First-principles data

Task: estimate the HSE06//r2SCAN+rVV10 result for (2×1) Ge(100) with H on every dimer atom, one each, after 4.7 nm⁻² of the H is displaced by Br (A = 1.28 nm² per surface cell) (remark: r2SCAN+rVV10 missed its lab check on level shifts).
Answer: highest occupied energy level in the top half of the slab with respect to vacuum -6.20 eV and local LUMO energy in the slab's upper half (vacuum level as zero) -4.45 eV